We ran a tunnelling model on HSE06 with spin–orbit coupling on As for Si in plane 5 (site 1, with 4 Si as neighbours) at a contact of amorphous Ti0.50Si0.50 on Si, sample 3 and found that its log10(contact resistivity in ohm-cm²) is -9.56.
When wide sample 5 of the a-Ti$_{0.50}$(Si,Ge)0.50-on-Si$_{0.5}$Ge$_{0.5}$ contact with Sn incorporated on Ge site 4 in plane 1 (coordination: 2 Ti, 2 Si) is calculated with a tunnelling model on r2SCAN (our DFT code, on VASP's structure), the log10(contact resistivity in ohm-cm²) is -8.86.
When In for Si in plane 2 (site 2, with 4 Si as neighbours) at a contact of amorphous Ti0.50Si0.50 on Si, wide sample 4 is calculated with a tunnelling model on HSE06 with spin–orbit coupling, the log10(contact resistivity in ohm-cm²) is -8.38.
When C for Ge in plane 2 (site 5, with 3 Ge and 1 Si as neighbours) at a contact of amorphous Ti0.50(Si,Ge)0.50 on Si0.5Ge0.5, wide sample 9 is calculated with a tunnelling model on HSE06 (our DFT code, unrelaxed), the log10(contact resistivity in ohm-cm²) is -8.51.
When substitutional P on Si site 1 of plane 5, with 4 Si nearest neighbors, in sample 14 of an amorphous Ti$_{0.50}$Si$_{0.50}$ contact to Si is calculated with a tunnelling model on r2SCAN (VASP, relaxed), the log10(contact resistivity in ohm-cm²) is -9.57.
We ran a tunnelling model on r2SCAN (VASP, relaxed) on a-Ti$_{0.50}$(Si,Ge)0.50/Si$_{0.5}$Ge$_{0.5}$ contact sample #16 with Si-site P (plane 1, site #3, neighbors 2 × Ti, 1 × Ge, 2 × Si) and found that its log10(contact resistivity in ohm-cm²) is -8.82.
When the Al-doped a-Ti$_{0.50}$Si$_{0.50}$/Si contact (sample 6, dopant on Si site 1 in the film, coordination 2 Ti + 4 Si) is calculated with a tunnelling model on HSE06 with spin–orbit coupling, the log10(contact resistivity in ohm-cm²) is -8.49.
We ran a tunnelling model on HSE06 with spin–orbit coupling on the aluminum dopant occupying germanium site 4 in atomic plane 2, surrounded by 1 Ti, 3 Ge and 1 Si atoms, in sample 4 of the interface between Si$_{0.5}$Ge$_{0.5}$ and amorphous Ti$_{0.33}$(Si,Ge)0.67 and found that its log10(contact resistivity in ohm-cm²) is -9.05.